Simulation summary

Task: estimate the DFT (r2SCAN) result for ZrCoCu2 intermetallic [I4/mmm].
Answer: V/N 13.4 Å^3/atom

Q: What does hybrid DFT (HSE06) give for Nb2WSi2 (niobium tungsten silicide) [P4/mbm]?
A: The V/N is 15.1 Å^3/atom.

Q: What does DFT (PBEsol) give for andalusite-type Al2GeO5?
A: The V/N is 11.4 Å^3/atom.

Task: estimate the DFT (r2SCAN) result for BaPt4Si4 (barium platinum silicide) [I4/m].
Answer: V/N 18.5 Å^3/atom